When an In atom (bonded to 5 O; 3.76 Å from the defect) at an O vacancy (charge +2; the missing O was bonded to 1 In, 1 Ga and 1 Zn; nearest metals In at 1.7 Å, Zn at 2.1 Å, Zn at 3.0 Å, Ga at 3.1 Å and Ga at 3.4 Å) in a-InGaZnO₄ is calculated with HSE06 on r2SCAN geometries (remark: such values missed their lab check, which had only other elements; a learned potential made the glass; includes a lasting rearrangement of the glass), the ¹¹⁵In quadrupole coupling C_Q (eQV_zz/h) is 211 MHz.